Computed values

r²SCAN + T-matrix and Boltzmann transport gives substitutional Cu ($\mathrm{Cu_{Si}}$) in diamond cubic silicon (Fd$\bar{3}$m) (q = -1, n$_{def}$ = 1 × 10²⁰ cm⁻³, no scattering by free carriers) (remark: this method missed its lab check on dopants that give free carriers; rough, as its electronic state depends on the k-points; sensitive to a small gap between the defect's levels) a lattice thermal conductivity at room temperature with defect scattering from the mass difference only of 114 W/(m K) and a lattice thermal conductivity at room temperature with defect scattering from force-constant changes only of 59.7 W/(m K).
r²SCAN + T-matrix and Boltzmann transport gives Ga-site Sb ($\mathrm{Sb_{Ga}}$) in β-gallium oxide (q = +2 defects on Ga(oct) sites at 1E20/cm³, excl. free-carrier scattering, directional avg.) (remark: this method missed its lab check on dopants that give free carriers; the defect's scattering is probably a little low) a lattice thermal conductivity at room temperature with defect scattering from force-constant changes only of 17.3 W/(m K).